Computed values

At the r²SCAN level, substitutional Ge at the Σ5(310)[001] symmetric tilt grain boundary in fcc Cu (coverage of 1 Ge per 0.20 nm² of grain boundary, loaded in tension perpendicular to the boundary at 0 K without Poisson contraction, 40-site bicrystal supercell with a smallest lateral dimension of 3.6 Å and boundaries separated by 12 Å, strain referenced to the pristine bicrystal's length) shows a Cu–Cu distance across the most strained bond at 0% strain of 2.92 Å and a distance from the center of the largest void to the nearest nucleus at 0% strain of 2.0 Å.